HfZrO4 (Pc), W on Hf's site next to interstitial H, polar orthorhombic phase, Hf and Zr in alternate (001) planes, charge 0, spin 1/2, about C1 symmetry, nucleus: H with 1 W at 1.65 Å and 1 Zr at 2.39 Å, part of the defect, 1.65 Å from the atom with the most spin; HSE06; smallest-magnitude principal value of the ¹H hyperfine tensor: -38.1 MHz; median-magnitude eigenvalue of A(¹H): -67.9 MHz; ¹H principal hyperfine coupling constant (largest in magnitude): -68.5 MHz
isolated Zr atom on a single MoTe2 layer; HSE06+D3(BJ)//r2SCAN+rVV10 (remark: the same calculation in r2SCAN+rVV10 missed its lab check on metal adatoms); adatom adsorption energy E_ads (gas-phase atom as zero, negative if bound): -2.686 eV
reaction Ru(dmpd)2* → Ru(CH3C(CH2)CHC(CH2)CH2)(dmpd)* + H* on Ru(10-15) precovered with 11.8 H per nm², 1.69 nm² cell, dmpd: 2,4-dimethylpentadienyl; rev-vdW-DF2 (remark: this method missed its lab check on clean surfaces' barriers; an adsorbed state may be short-lived); reaction barrier measured from the adsorbed reactant: 0.75 eV
SiH3Cl(ads) → SiH2Cl(ads) + H(ads) on iPr-dad-precovered (0.6 nm⁻²) Co/Si-terminated CoSi(100), 1.56 nm² cell, iPr-dad: 1,4-diisopropyl-1,4-diazabutadiene; RPBE//rev-vdW-DF2; reverse activation barrier from the separately adsorbed products: 0.40 eV; transition-state energy referenced to the vapor-phase reactant: -0.42 eV
intermediate in the aqueous cleavage of the Sn-O bond of Sn(OH)3-OGa(OH)2(H2O) (a cluster model of an oxide of In, Ga, Zn or Sn, such as IGZO or ITO) by H3PO4, 3 further explicit waters, etchant at 1 mol/L, a path on which the metal first binds the new group; at this point: with the bond whole and a new group other than water on the metal; ωB97M-V/SMD//B3LYP-D4; Sn–O(leaving group) Wiberg bond index: 0.40; net atomic charge of the tin centre from intrinsic atomic orbitals: 1.97 e; leaving O atom charge (IAO): -0.83 e
hydroxylated monoclinic HfO2(001), with 7.6 bridging OH per nm², then modified (OH replaced by F: 0.9 per nm²), recoil ejection of HfF from the surface, outward-normal kick to the whole HfF group incl. shared ligands, 5 Hf-O and 1 F-Hf bonds to the surface, Hf 1.75 Å below the highest atom, 1.06 nm² cell, 0 K, one trajectory, 17.99 eV recoil, departing fragment = kicked atoms plus ligands that stayed on them, minus any that broke away; r2SCAN molecular dynamics (remark: may be off, as the trajectory didn't conserve energy well); sum of the atomic-sphere magnetic moments of the departing fragment at 13.3 fs: 0.00 μB; sum of the atomic-sphere magnetic moments of the departing fragment at 26.8 fs: 0.00 μB; sum of the atomic-sphere magnetic moments of the departing fragment at 41.8 fs: 0.00 μB; sum of the atomic-sphere magnetic moments of the departing fragment at 58.3 fs: 0.00 μB; sum of the atomic-sphere magnetic moments of the departing fragment at 79.3 fs: 0.00 μB; sum of the atomic-sphere magnetic moments of the departing fragment at 104.8 fs: 0.00 μB
polar o-HfO2 co-doped on the cation sublattice with La (6.25%) and Ta (6.25%), (001) thin film, in-plane biaxial strain +2%, one Hf28La2Ta2O64 quasirandom supercell, homogeneous ferroelectric switching along the Pbcm path in which O²⁻ penetrates the cation planes; PBEsol (remark: the same calculation in r2SCAN+rVV10 missed its lab check; real films switch at far lower fields); Ec,int from the path's maximum slope, forward direction: 16.8 MV/cm; intrinsic switching field from the maximum slope of the energy path, backward: 17.0 MV/cm
gaseous SiF2(NEtMe), name: (ethylmethylamido)difluorosilicon; G0W0@ωB97X-D3(BJ)//ωB97X-D3(BJ) (remark: not checked against measurements); binding energy of occupied level 19 counted down from the HOMO, degenerate levels counted once: 20.4 eV; binding energy of occupied level 20 counted down from the HOMO, degenerate levels counted once: 22.5 eV; binding energy of occupied level 21 counted down from the HOMO, degenerate levels counted once: 24.4 eV; binding energy of occupied level 22 counted down from the HOMO, degenerate levels counted once: 28.4 eV; binding energy of occupied level 23 counted down from the HOMO, degenerate levels counted once: 37.1 eV